Computed values

Task: estimate the r2SCAN+D3(BJ)-ATM result for CsZnI3 [Cmc21, #36] (remark: doubtful).
Answer: hole mass (harmonic mean over directions) 0.983 m_e

Q: What does LDA give for Sc2ZnO4 [R3m]?
A: The hole mass (harmonic mean over directions) is 1.023 m_e.